Calculated properties

CsAlH2 in Cmcm, (100) surface, 5.9 Å film
functional: DFT-r2SCAN
ionization energy: 1.74 eV

CsBr in P63/mmc, (11-20) surface, 12.4 Å film
functional: MS2
computed E<sub>gap</sub>: 4.18 eV
measured: bulk CsBr (CsCl type, Pm-3m): band gap = 7.3 eV (mostly low-temperature values)

MgSn<sub>2</sub>O<sub>3</sub> in Pmmn, neutral antisite Mg on the Sn sublattice (MgSn), 24-atom cell, chemical potentials of the pure elements
functional: MACE-MPA-0+D3(BJ) (machine-learned potential)
defect formation enthalpy ΔH<sub>f</sub>: -1.68 eV

Cs<sub>5</sub>Nb<sub>2</sub>S<sub>4</sub>Cl<sub>9</sub> in Immm, Mo dopant on a Nb site (MoNb), site fraction 1/4
functional: DFT-HSE06
computed largest gap near E<sub>F</sub>: 1.374 eV
computed energy gap between occupied and unoccupied states: 1.374 eV
total spin magnetic moment of the cell: 1 μB
largest on-site spin moment: 0.805 μB

Y2Se2Te in Immm
functional: DFT-PBEsol
polycrystalline shear wave velocity: 2.125 km/s
Debye characteristic temperature from elastic data: 224.4 K

Rb<sub>4</sub>CdP<sub>2</sub> in R-3m
functional: PET-OMat-S (machine-learned potential)
c<sub>44</sub>: 3.75 GPa
polycrystalline Poisson's ratio ν (Hill average): 0.309
longitudinal sound speed in the polycrystalline material: 2.712 km/s
polycrystalline shear wave velocity: 1.426 km/s
Debye characteristic temperature from elastic data: 137.0 K

BaTiV<sub>2</sub>O<sub>8</sub> in P-3m1
functional: r²SCAN+D3(BJ)
E<sub>form</sub>: -2.97 eV atom⁻¹

ordered Rb<sub>0.5</sub>Na<sub>0.5</sub>TaO<sub>3</sub> in P4/mmm, neutral O vacancy (VO) (2-fold site), 30-atom cell, chemical potentials of the pure elements
functional: MS-B86bl
remark: doubtful: it includes the strain energy of another functional's geometry
defect formation enthalpy ΔH<sub>f</sub>: 5.61 eV

fluorite-type PtSn<sub>2</sub>, Al dopant on a Sn site (AlSn), site fraction 1/16
functional: DFT (LDA)
substitution energy E<sub>sub</sub>: -0.59 eV

MgRu2Ge2 in I4/mmm, (100) surface, 4.2 Å film
functional: DFT-r2SCAN
mean nearest-neighbour (NN) spacing: 2.487 Å
separation of the film's two opposite outermost atomic planes: 2.936 Å
minimum nearest-neighbour distance: 2.441 Å

Be2ZnSe3 in Cc, (010) surface, 11.3 Å film
functional: DFT (LDA)
remark: doubtful: it includes the strain energy of another functional's geometry
γ<sub>surf</sub>: 0.74 J m⁻²

Pt<sub>2</sub>CuS<sub>4</sub> in P2/m, Pd dopant on a Cu site (PdCu), site fraction 1/4
functional: DFT-r2SCAN
substitution energy E<sub>sub</sub>: 0.62 eV

RuPtAl<sub>2</sub> in P4/mmm, Au dopant on a Pt site (AuPt), site fraction 1/8
functional: DFT-r2SCAN
average DOS within approximately ±0.4 eV of the Fermi level: 0.204 states/eV per atom

dinickel germanide in P6<sub>3</sub>/mmc, Ta dopant on a Ge site (TaGe), 16.7% Ta substitution
functional: DFT (LDA)
average DOS within approximately ±0.4 eV of the Fermi level: 0.527 states/eV per atom

UMoN4 in P4/mmm
functional: HSEsol
computed E<sub>gap</sub>: 0.00 eV

Ti<sub>4</sub>C<sub>3</sub>O in Cmmm, neutral C vacancy (VC) (site 1 of 2), periodic cell with 32 atoms
functional: DFT-r2SCAN
average outward movement of the atoms coordinating the defect site: 0.109 Å
max. displacement of host atoms: 0.123 Å

Sc<sub>2</sub>CF<sub>2</sub> in P-3m1
functional: HSE06+D3
remark: doubtful: two programs disagree under rVV10
c: 6.768 Å

Ce<sub>2</sub>N<sub>2</sub>Se in P-3m1, (10-11)-oriented surface, 6.1 Å thick layer
functional: DFT-HSE06
electron affinity χ: 1.42 eV

Pt<sub>2</sub>Zn<sub>3</sub>Ge<sub>2</sub> in P6<sub>3</sub>/mmc, In dopant on a Zn site (InZn) (9-fold site), site fraction 1/18
functional: DFT-PBEsol
substitution energy E<sub>sub</sub>: 0.79 eV

SnPb<sub>5</sub>O<sub>8</sub> in P-1
functional: r²SCAN+rVV10
mass per unit volume: 8.596 g/cm^3
mean nearest-neighbour (NN) spacing: 2.133 Å
unit-cell edge length a: 5.181 Å
b-axis lattice constant: 5.803 Å
c: 8.318 Å
average distance from Sn to its 3 nearest neighbors: 2.062 Å

ordered Mg<sub>0.5</sub>Cd<sub>0.5</sub>S<sub>0.75</sub>Se<sub>0.25</sub> in Cmmm, neutral antisite Cd on the Mg sublattice (CdMg), periodic cell with 32 atoms
functional: DD-RSH-CAM
computed largest gap near E<sub>F</sub>: 1.403 eV
computed energy gap between occupied and unoccupied states: 1.403 eV

2H-vanadium diselenide, 2D sheet, 3-layer slab
functional: HSE06+D3(BJ)
remark: doubtful
electron affinity χ: 5.44 eV

InGaCrAlO<sub>6</sub> in R3
functional: DFT-PBEsol
ΔE<sub>mix</sub> vs. R3 In<sub>2</sub>CrAlO<sub>6</sub> and R3 Ga<sub>2</sub>CrAlO<sub>6</sub>: 14.52 meV atom⁻¹
polycrystalline Poisson's ratio ν (Hill average): 0.290
longitudinal sound speed in the polycrystalline material: 7.588 km/s
polycrystalline shear wave velocity: 4.127 km/s
Debye characteristic temperature from elastic data: 636.2 K

GdLuO<sub>3</sub> in Pnma, (001)-oriented surface, 11.2 Å thick layer
functional: DFT-PBEsol
magnetization M: 1.40 μ_B/atom